Calculated properties

Within BEEF-vdW, Au2HfAl (No. 225) (compare: mixture) is found to have a BEEF-vdW formation energy of -0.428 eV/atom, a standard deviation σ_BEEF of the formation energy E_f of 0.159 eV/atom, a spread in the energy relative to the mixture of competing phases of 37 meV/atom and an ensemble probability of stability against decomposition into its competing phases of 37 %.